formula	method	remark	result
Pm-3m YZn(111)/I4_1/amd Mg2NF(100) interface	r2SCAN+rVV10	this method failed a lab check: work of separation	work of separation 1.29 J/m²
Nb4N5 contact on SiGe(100)	r2SCAN with HSE06 band edges	this method failed its lab check	electron barrier 0.87 eV; hole barrier 0.17 eV
P4_2/mnm TiO2(100)/P-6m2 WC(10-10) interface	r2SCAN+rVV10	an idealized interface; this method failed its lab check	inverse interface capacitance with frozen ions -0.3 m²/F; added equivalent oxide thickness with frozen ions -0.1 Å
La3Au on amorphous SiO2	r2SCAN	a learned potential made the glass	effective work function 3.152 eV; work function of the parted electrode 2.653 eV
TiN(001) on ZrC(001) (rock salt structure)	r2SCAN+rVV10	-	work of separation 1.41 J/m²; work of adhesion (at most twice the metal's surface energy) 1.41 J/m²; contact angle 102 degrees; spacing 2.50 Å
Rh2Sn contact on H-terminated diamond(100)	r2SCAN with HSE06 band edges	this method failed its lab check	electron barrier 4.92 eV; hole barrier 0.37 eV
Ca2N–ZrS3 monolayer interface	r2SCAN+rVV10 with HSE06 band edges	the sheet didn't stay whole; this method failed a lab check: a barrier's change between two contacts, against spectra	electron barrier 0.418 eV; hole barrier 1.606 eV
Au3In contact on Ge(100)	r2SCAN with HSE06 band edges	this method failed its lab check	electron barrier 0.67 eV; hole barrier -0.02 eV
I-42d SiO2(100)/MoSe2 monolayer interface	r2SCAN+rVV10	an idealized interface; this method failed its lab check	inverse interface capacitance with frozen ions 1.7 m²/F; added equivalent oxide thickness with frozen ions 0.6 Å
Cu3Au(111) on BeAl2O4(100) (olivine structure)	r2SCAN+rVV10 with HSE06 band edges	-	electron barrier 5.12 eV
Fd-3m YRh2(100)/P4/mmm TaRu(111) interface	r2SCAN+rVV10	-	work of separation 4.50 J/m²; shortest distance across 2.43 Å; contact potential 0.99 eV
P63mc CdSe(10-10) on P-3m1 BaMg2Sb2(0001)	r2SCAN+rVV10 with HSE06 band edges	-	valence offset (film less substrate) -0.73 eV; conduction offset (film less substrate) -0.44 eV